Relaxed structures from a DFT study of interstitial Ru in GaAs (F-43m)

They can include metastable forms and reference structures, such as a clean host or a free molecule. Learned potentials proposed many of the starting structures, and made any amorphous part.

A periodic cell (As108Ga108Ru, charge +2), relaxed in HSE06:
217
Lattice="0 0 -17.0037 17.0042 0 0 0 -17.0043 0" pbc="T T T"
Ga 2.831 -14.169 -17.001
Ga 14.173 -14.169 -16.999
Ga 5.667 -11.333 -17.001
Ga 11.336 -11.332 -17
Ga 8.504 -8.508 -16.999
Ga 14.173 -8.507 -17
Ga 0.004 -5.671 -17
Ga 5.667 -5.671 -16.999
Ga 2.83 -2.834 -17
Ga 8.504 -2.834 -17.002
Ga 0.005 -0.003 -16.999
Ga 11.335 -0.002 -17.002
As 1.417 -15.588 -15.587
As 7.086 -15.589 -15.585
As 12.752 -15.589 -15.59
As 4.25 -12.752 -15.589
As 9.919 -12.758 -15.588
As 15.588 -12.753 -15.587
As 1.417 -9.919 -15.587
As 7.086 -9.919 -15.587
As 12.753 -9.92 -15.587
As 4.25 -7.086 -15.587
As 9.92 -7.08 -15.587
As 15.589 -7.087 -15.588
As 1.417 -4.251 -15.587
As 7.087 -4.25 -15.59
As 12.753 -4.251 -15.584
As 4.256 -1.417 -15.588
As 9.919 -1.417 -15.587
As 15.582 -1.418 -15.587
Ga 14.168 -17.001 -14.169
Ga 0.004 -14.169 -14.174
Ga 5.666 -14.168 -14.175
Ga 11.341 -14.173 -14.171
Ga 2.833 -11.336 -14.171
Ga 8.504 -11.332 -14.174
Ga 14.173 -11.333 -14.173
Ga 0.001 -8.504 -14.17
Ga 5.667 -8.506 -14.174
Ga 11.336 -8.507 -14.174
Ga 2.831 -5.671 -14.173
Ga 8.499 -5.666 -14.169
Ga 14.173 -5.671 -14.174
Ga 0.005 -2.834 -14.174
Ga 5.671 -2.839 -14.17
Ga 11.335 -2.833 -14.172
Ga 2.83 -0.002 -14.174
Ga 8.504 -0.002 -14.173
As 4.241 -15.583 -12.763
As 15.592 -15.588 -12.758
As 1.416 -12.752 -12.755
As 7.08 -12.743 -12.763
As 12.752 -12.748 -12.759
As 4.25 -9.918 -12.755
As 15.588 -9.92 -12.754
As 1.418 -7.086 -12.754
As 7.086 -7.09 -12.758
As 12.758 -7.095 -12.763
As 15.597 -4.256 -12.763
As 4.246 -4.25 -12.759
As 9.92 -15.597 -12.747
As 9.919 -9.919 -12.748
As 9.919 -4.241 -12.746
As 1.416 -1.417 -12.748
As 7.095 -1.418 -12.747
As 12.743 -1.417 -12.746
Ga 8.519 -14.142 -11.365
Ga 14.194 -14.146 -11.361
Ga 5.644 -5.692 -11.361
Ga 11.322 -5.697 -11.364
Ga 14.199 -2.82 -11.364
Ga 5.639 -0.017 -11.365
Ga 0 -17 -11.334
Ga 11.358 -16.982 -11.32
Ga 2.829 -14.168 -11.339
Ga 0.004 -11.333 -11.338
Ga 5.666 -11.331 -11.339
Ga 11.341 -11.336 -11.334
Ga 2.831 -8.506 -11.338
Ga 8.498 -8.502 -11.334
Ga 14.173 -8.508 -11.338
Ga 0.005 -5.671 -11.338
Ga 8.48 -2.856 -11.32
Ga 2.834 -2.839 -11.334
As 7.021 -15.523 -9.984
As 12.82 -4.318 -9.983
As 1.419 -15.589 -9.918
As 12.775 -15.565 -9.942
As 9.92 -12.76 -9.91
As 4.241 -12.743 -9.924
As 15.592 -12.748 -9.918
As 1.417 -9.919 -9.919
As 7.086 -9.922 -9.918
As 12.752 -9.917 -9.918
As 4.246 -7.09 -9.918
As 9.918 -7.079 -9.909
As 15.598 -7.096 -9.923
As 1.415 -4.25 -9.918
As 7.063 -4.273 -9.942
As 4.257 -1.418 -9.91
As 9.922 -1.421 -9.867
As 15.581 -1.417 -9.909
Ga 8.402 -16.904 -8.603
Ga 11.438 -2.936 -8.605
Ga 14.154 -16.983 -8.524
Ga 0 -14.173 -8.507
Ga 11.358 -14.187 -8.525
Ga 5.639 -14.142 -8.486
Ga 2.83 -11.332 -8.501
Ga 8.504 -11.334 -8.501
Ga 14.168 -11.337 -8.506
Ga 0.005 -8.508 -8.5
Ga 5.671 -8.502 -8.507
Ga 11.335 -8.505 -8.5
Ga 2.835 -5.666 -8.506
Ga 8.48 -5.652 -8.524
Ga 14.2 -5.698 -8.484
Ga 5.684 -2.856 -8.525
Ga 0.003 -2.834 -8.5
Ga 2.832 -0.002 -8.501
As 4.257 -15.597 -7.084
As 9.923 -15.639 -7.082
As 15.581 -15.598 -7.086
As 1.416 -12.758 -7.085
As 7.095 -12.759 -7.084
As 12.743 -12.761 -7.086
As 4.256 -9.919 -7.085
As 9.919 -9.92 -7.085
As 15.582 -9.92 -7.085
As 1.418 -7.08 -7.085
As 7.096 -7.079 -7.086
As 12.743 -7.079 -7.084
As 4.258 -4.241 -7.086
As 9.919 -4.198 -7.086
As 15.581 -4.241 -7.084
As 1.417 -1.417 -7.085
As 7.137 -1.421 -7.082
Ru 9.916 -1.414 -7.089
As 12.7 -1.417 -7.086
Ga 2.834 -14.173 -5.664
Ga 14.199 -14.143 -5.683
Ga 0.005 -11.332 -5.668
Ga 5.671 -11.336 -5.664
Ga 11.335 -11.334 -5.669
Ga 2.83 -8.507 -5.668
Ga 8.504 -8.505 -5.669
Ga 14.168 -8.503 -5.663
Ga 0 -5.667 -5.663
Ga 5.641 -5.697 -5.683
Ga 2.832 -2.833 -5.669
Ga 0.003 -0.002 -5.669
Ga 5.684 -16.982 -5.647
Ga 11.438 -16.902 -5.566
Ga 8.48 -14.187 -5.647
Ga 11.358 -5.652 -5.647
Ga 8.4 -2.936 -5.566
Ga 14.154 -2.856 -5.647
As 1.415 -15.589 -4.253
As 9.919 -12.761 -4.262
As 4.246 -12.748 -4.253
As 1.417 -9.92 -4.252
As 7.087 -9.917 -4.253
As 12.752 -9.923 -4.252
As 9.921 -7.079 -4.261
As 15.593 -7.091 -4.252
As 1.42 -4.251 -4.252
As 4.258 -1.417 -4.262
As 9.919 -1.417 -4.305
As 15.581 -1.419 -4.261
As 7.063 -15.565 -4.23
As 12.82 -15.524 -4.185
As 15.597 -12.744 -4.247
As 4.242 -7.095 -4.247
As 7.022 -4.318 -4.184
As 12.776 -4.274 -4.228
Ga 8.48 -16.983 -2.85
Ga 11.358 -2.856 -2.851
Ga 2.835 -17.001 -2.837
Ga 0.005 -14.169 -2.832
Ga 5.644 -14.146 -2.81
Ga 11.322 -14.143 -2.806
Ga 2.831 -11.333 -2.832
Ga 8.499 -11.337 -2.837
Ga 14.173 -11.333 -2.832
Ga 0.004 -8.507 -2.831
Ga 5.667 -8.508 -2.832
Ga 11.341 -8.503 -2.836
Ga 2.83 -5.671 -2.832
Ga 8.52 -5.698 -2.804
Ga 14.196 -5.694 -2.809
Ga 0 -2.839 -2.836
Ga 5.641 -2.82 -2.806
Ga 14.2 -0.018 -2.804
As 4.246 -15.588 -1.413
As 9.918 -15.598 -1.424
As 15.598 -15.584 -1.407
As 1.418 -12.753 -1.417
As 7.086 -12.748 -1.413
As 12.758 -12.744 -1.408
As 4.25 -9.92 -1.416
As 9.92 -9.92 -1.423
As 15.589 -9.919 -1.416
As 1.417 -7.087 -1.416
As 7.082 -7.096 -1.407
As 12.753 -7.091 -1.412
As 4.242 -4.256 -1.408
As 15.593 -4.251 -1.412
As 9.921 -4.242 -1.423
As 1.418 -1.418 -1.423
As 7.096 -1.417 -1.424
As 12.743 -1.419 -1.423
Ga 5.671 -17 -0.001
Ga 8.498 -14.173 -0.001
Ga 0.001 -11.336 0.001
Ga 2.834 -8.504 0.001
Ga 11.341 -5.667 0
Ga 14.168 -2.839 0

A periodic cell (As108Ga108Ru, net moment 2 μB), relaxed in HSE06:
217
Lattice="0 0 -17.0037 17.0042 0 0 0 -17.0043 0" pbc="T T T"
Ga 8.502 -14.168 -17.001
Ga 11.337 -11.334 -17.001
Ga 8.503 -8.505 -17.001
Ga 11.337 -5.671 -17.001
Ga 2.832 -2.835 -17.001
Ga 14.173 -2.836 -17.001
Ga 0.003 -0.001 -17.001
Ga 5.666 0 -17.001
As 1.417 -15.586 -15.587
As 7.085 -15.587 -15.586
As 12.754 -15.587 -15.588
As 4.251 -12.753 -15.587
As 9.919 -12.751 -15.587
As 15.588 -12.753 -15.587
As 1.417 -9.92 -15.587
As 7.084 -9.92 -15.587
As 12.755 -9.919 -15.587
As 4.25 -7.086 -15.587
As 9.92 -7.088 -15.587
As 15.588 -7.086 -15.587
As 1.417 -4.253 -15.587
As 7.085 -4.252 -15.588
As 12.754 -4.252 -15.587
As 4.249 -1.418 -15.587
As 9.919 -1.417 -15.587
As 15.59 -1.418 -15.587
Ga 0.001 -14.17 -14.17
Ga 5.668 -14.17 -14.171
Ga 11.337 -14.168 -14.173
Ga 2.834 -11.337 -14.17
Ga 8.502 -11.334 -14.172
Ga 14.172 -11.336 -14.17
Ga 0.001 -8.503 -14.17
Ga 5.668 -8.503 -14.17
Ga 11.337 -8.505 -14.172
Ga 2.834 -5.67 -14.17
Ga 8.502 -5.672 -14.173
Ga 14.171 -5.669 -14.171
Ga 0.003 -2.835 -14.172
Ga 5.666 -2.836 -14.173
Ga 11.337 -2.835 -14.17
Ga 2.832 0 -14.172
Ga 8.502 0 -14.17
Ga 14.174 0 -14.173
As 4.246 -15.586 -12.758
As 9.923 -15.586 -12.757
As 15.589 -15.587 -12.755
As 1.417 -12.753 -12.754
As 12.754 -12.752 -12.755
As 7.084 -12.749 -12.758
As 4.251 -9.919 -12.754
As 9.919 -9.92 -12.756
As 15.588 -9.92 -12.754
As 1.417 -7.086 -12.754
As 7.085 -7.087 -12.755
As 12.755 -7.091 -12.758
As 4.25 -4.252 -12.755
As 9.917 -4.253 -12.758
As 15.593 -4.253 -12.758
As 1.417 -1.418 -12.756
As 7.084 -1.421 -12.757
As 12.755 -1.415 -12.758
Ga 11.344 -16.998 -11.337
Ga 2.833 -14.17 -11.336
Ga 8.512 -14.158 -11.349
Ga 14.175 -14.167 -11.34
Ga 0.001 -11.336 -11.337
Ga 5.668 -11.335 -11.336
Ga 11.338 -11.334 -11.338
Ga 2.834 -8.503 -11.337
Ga 8.502 -8.506 -11.339
Ga 14.172 -8.504 -11.337
Ga 0.002 -5.67 -11.336
Ga 5.664 -5.673 -11.34
Ga 11.328 -5.682 -11.349
Ga 2.832 -2.836 -11.338
Ga 8.496 -2.842 -11.337
Ga 14.184 -2.826 -11.349
Ga 0.004 0 -11.339
Ga 5.656 -0.01 -11.349
As 7.053 -15.555 -9.952
As 12.785 -4.283 -9.951
As 1.418 -15.587 -9.92
As 12.759 -15.582 -9.925
As 15.589 -12.752 -9.92
As 4.246 -12.749 -9.921
As 9.923 -12.749 -9.921
As 1.417 -9.92 -9.921
As 7.085 -9.92 -9.92
As 12.754 -9.919 -9.92
As 4.25 -7.087 -9.92
As 9.916 -7.09 -9.921
As 15.592 -7.091 -9.921
As 1.416 -4.252 -9.92
As 7.08 -4.257 -9.925
As 4.247 -1.421 -9.921
As 9.918 -1.416 -9.946
As 15.592 -1.414 -9.921
Ga 8.45 -16.952 -8.555
Ga 11.388 -2.886 -8.554
Ga 14.172 -16.998 -8.509
Ga 0.004 -14.168 -8.503
Ga 5.656 -14.158 -8.492
Ga 11.345 -14.169 -8.509
Ga 2.832 -11.334 -8.502
Ga 8.502 -11.337 -8.502
Ga 14.174 -11.334 -8.503
Ga 0.003 -8.505 -8.502
Ga 5.666 -8.506 -8.503
Ga 11.337 -8.503 -8.502
Ga 2.832 -5.672 -8.503
Ga 8.495 -5.67 -8.509
Ga 14.184 -5.682 -8.493
Ga 0.001 -2.835 -8.502
Ga 5.667 -2.843 -8.509
Ga 2.835 0 -8.502
As 4.247 -15.586 -7.082
As 9.918 -15.561 -7.086
As 15.592 -15.586 -7.088
As 1.417 -12.751 -7.085
As 7.084 -12.749 -7.082
As 12.755 -12.749 -7.088
As 4.249 -9.92 -7.085
As 9.919 -9.919 -7.085
As 15.59 -9.92 -7.085
As 1.417 -7.088 -7.085
As 7.083 -7.09 -7.088
As 12.755 -7.09 -7.082
As 4.247 -4.253 -7.088
As 9.919 -4.278 -7.086
As 15.592 -4.253 -7.082
As 1.417 -1.417 -7.085
As 7.059 -1.416 -7.086
Ru 9.916 -1.415 -7.089
As 12.78 -1.417 -7.086
Ga 5.667 -16.998 -5.66
Ga 2.832 -14.169 -5.667
Ga 8.496 -14.17 -5.66
Ga 14.184 -14.158 -5.677
Ga 0.003 -11.334 -5.668
Ga 5.666 -11.334 -5.667
Ga 11.337 -11.337 -5.668
Ga 2.832 -8.505 -5.668
Ga 8.502 -8.503 -5.668
Ga 14.173 -8.506 -5.667
Ga 0.003 -5.671 -5.667
Ga 5.656 -5.682 -5.677
Ga 11.344 -5.67 -5.661
Ga 2.834 -2.835 -5.667
Ga 14.172 -2.842 -5.661
Ga 0.001 0 -5.668
Ga 11.388 -16.953 -5.617
Ga 8.45 -2.886 -5.617
As 1.416 -15.587 -4.25
As 4.249 -12.752 -4.251
As 7.085 -9.919 -4.25
As 12.754 -9.92 -4.251
As 15.589 -7.087 -4.251
As 1.418 -4.252 -4.251
As 7.08 -15.582 -4.246
As 12.785 -15.556 -4.22
As 9.917 -12.749 -4.249
As 15.592 -12.749 -4.249
As 1.417 -9.92 -4.25
As 4.246 -7.091 -4.249
As 9.922 -7.09 -4.25
As 7.054 -4.283 -4.219
As 12.758 -4.257 -4.246
As 4.247 -1.415 -4.249
As 9.919 -1.417 -4.225
As 15.592 -1.42 -4.25
Ga 8.495 -16.998 -2.833
Ga 0.002 -14.17 -2.833
Ga 5.664 -14.167 -2.83
Ga 11.328 -14.158 -2.821
Ga 2.834 -11.336 -2.833
Ga 8.502 -11.334 -2.831
Ga 14.171 -11.335 -2.833
Ga 0.001 -8.503 -2.833
Ga 5.668 -8.504 -2.833
Ga 11.337 -8.506 -2.832
Ga 2.833 -5.669 -2.833
Ga 8.512 -5.682 -2.821
Ga 14.175 -5.673 -2.83
Ga 0.003 -2.835 -2.832
Ga 5.656 -2.826 -2.821
Ga 11.344 -2.842 -2.833
Ga 2.831 0 -2.831
Ga 14.183 -0.01 -2.821
As 4.249 -15.587 -1.416
As 9.916 -15.586 -1.413
As 15.592 -15.586 -1.412
As 1.417 -12.753 -1.417
As 7.085 -12.752 -1.416
As 12.755 -12.749 -1.412
As 4.25 -9.92 -1.417
As 9.92 -9.92 -1.415
As 15.588 -9.919 -1.417
As 1.417 -7.086 -1.417
As 7.083 -7.09 -1.412
As 12.754 -7.087 -1.416
As 4.246 -4.253 -1.412
As 9.922 -4.253 -1.413
As 15.589 -4.252 -1.416
As 1.417 -1.418 -1.415
As 7.083 -1.414 -1.413
As 12.755 -1.42 -1.413
Ga 2.834 -14.17 0.001
Ga 14.171 -14.17 0.001
Ga 0.001 -11.337 0
Ga 5.668 -11.336 0.001
Ga 2.834 -8.503 0
Ga 14.172 -8.503 0
Ga 0.001 -5.67 0
Ga 5.668 -5.669 0.002
Ga 8.502 -2.835 0
Ga 11.337 0 0
